Calculated properties

r2SCAN+U predicts that Mo3 O14 P2 Sr1 [#11] has a mean vibrational wavenumber of the Sr sublattice of 120 cm⁻¹, a mean vibrational wavenumber of the Mo sublattice of 274 cm⁻¹, a mean vibrational wavenumber of the P sublattice of 650 cm⁻¹ and a mean vibrational wavenumber of the O sublattice of 481 cm⁻¹.
DFT-r2SCAN predicts that the V 2p core level of V8Au [I4/mmm] (reference: vanadium, in space group 229) has a binding energy E_B (E_F = 0) of 512.27 eV, a core-electron binding energy shift (ΔCEBE) of 0.17 eV, a ΔBE (initial-state contribution) of 0.12 eV and a core-hole screening contribution to the binding energy shift of 0.06 eV.